DFT results

With PBEsol on HSE06 geometries, we obtain for the iron interstitial (Fe(i)) in wurtzite GaN (charge +2, spin 2, about Cs symmetry, nucleus: Ga with 4 N at 1.93 to 1.99 Å, 3.91 Å from the atom with the most spin) a CQ(⁶⁹Ga) of 19.3 MHz and a Voronoi atomic spin population ρ of 0.020 electrons.
Calculations on a complex of silicon incorporated on the gallium sublattice and a zinc-on-gallium antisite defect (SiGa–ZnGa) in ZnGaInO4 (space group P2/m, #10) (Ga and Zn ordered in rows, charge +1, spin 1/2, about C1 symmetry, nucleus: Ga with 5 O at 1.85 to 2.14 Å, 1.94 Å from the atom with the most spin) with r2SCAN on HSE06 geometries yield a CQ(⁶⁹Ga) of 13.8 MHz and a Voronoi atomic spin population ρ of -0.009 electrons.
With PBEsol on HSE06 geometries, we obtain for manganese incorporated on the gallium sublattice (MnGa) in monoclinic Ga2O3 (charge 0, spin 2, on the Ga site with 6 O at a mean 2.00 Å, about C1 symmetry, nucleus: Ga with 4 O at 1.81 to 1.87 Å, 3.35 Å from the atom with the most spin) a CQ(⁶⁹Ga) of -16.6 MHz and a Voronoi atomic spin population ρ of 0.008 electrons.